Calculated properties

When a free-standing 3.01 nm thick (111) film of TiAl (space group P4/mmm) (indices of the four-atom cell, 13 atomic layers) is calculated with PBEsol on rescaled r²SCAN geometries (remark: functionals differ widely on its moments), the Fermi-level DOS per atom is 0.944 states/(eV atom). When an O atom (bonded to 3 Ga; 3.20 Å from the defect) at an O vacancy holding one H (charge +1; as H on metal; the missing O was bonded to 2 Ga and 1 Zn; nearest metals Ga at 1.8 Å, Zn at 2.1 Å, Ga at 2.7 Å, Ga at 3.6 Å and Ga at 3.6 Å) in amorphous Ga-Zn mixed oxide with a molar Ga-to-Zn ratio of 2:1 is calculated with HSE06 on r²SCAN geometries (remark: such values missed their lab check; a learned potential made the glass), the NQCC C_Q for ¹⁷O is 5.29 MHz. When the band of the symmetric C-H stretch of CH2 bonded to C and Ru (2 modes per cell) at the reacting site after the step O-H* + Ru(EtCp)(dmpd) → O-Ru(dmpd)* + EtCpH (dmpd = 2,4-dimethylpentadienyl) on hydroxylated α-cristobalite SiO2(101) (single silanols, 4.9 OH/nm²) (1.6 nm² supercell) is calculated with GGA-PBEsol (remark: not checked against measurements; the product may have lower forms; rough, from few k-points), the IIR per cell (in-plane, x + y) is 29 km/mol. We ran transition-state theory on PBEsol with r²SCAN+rVV10's prefactor on a stepped Ag(100) surface with a single In adatom at a close-packed step (remark: the same calculation in r2SCAN+rVV10 missed its lab check on barriers) and found that its step-down hop rate per path at 25 °C is 2300 s⁻¹, its step-down hop rate per path at 100 °C is 150000 s⁻¹, its step-down hop rate per path at 250 °C is 1.7e+07 s⁻¹ and its step-down hop rate per path at 400 °C is 2.3e+08 s⁻¹. When the reaction [Co(C6H5N3)(H2O)5]²⁺ + C6H5N3 ⇌ [Co(C6H5N3)2(H2O)4]²⁺ + H2O in aqueous solution (ligand, in any protonation state: benzotriazole) is calculated with PBE0-D3(BJ)/SMD//B3LYP-D4 with no outer waters (remark: the same calculation in ωB97M-V/SMD missed its lab check; the method's mean absolute error on like measurements is 10.0 log units), the log K for binding at 25 °C is 1.8. We ran GGA-PBEsol on the band of the Hf-O stretch of O bonded to Hf and Mo (mixed with the antisymmetric Hf-O stretch of O bonded to three Hf and Mo; Mo-O stretch of O bonded to three Hf and Mo; one mode per cell) at the reacting site after the step O-H* + MoO2Cl2 → O-MoO2Cl* + HCl on hydroxylated monoclinic HfO2(-111), with 2.3 terminal OH and 2.3 bridging OH per nm² (1.3 nm² cell) (remark: not checked against measurements; the product may have lower forms) and found that its surface-normal component of the infrared intensity per cell is 8.2 km/mol. When an O atom (neighbours Zn at 1.96 Å (which has 4 O), In at 2.09 Å (4 O), In at 2.14 Å (6 O), Zn at 2.22 Å (5 O)) in amorphous In-Zn mixed oxide with a molar In-to-Zn ratio of 1:1 (no defects, quench #5, broadening = 1 eV, energy calibrated to expt. ZnO peak) is calculated with r²SCAN with half a core hole (remark: such values missed their lab check; a learned potential made the glass), the position of the 5th of 5 absorption peaks at the O K edge is 545.6 eV. When Si(Ga)–O(i) in β-Ga2O3 (space group C2/m) (charge -1, at a 4-fold site of Ga, C1 symmetry, local vibrational mode: the highest of 3) is calculated with PBEsol at r²SCAN's lattice (remark: its lab check passed, but had no case like this; the structure may be metastable in r2SCAN), the vibrational frequency in the harmonic approximation is 903 cm-1.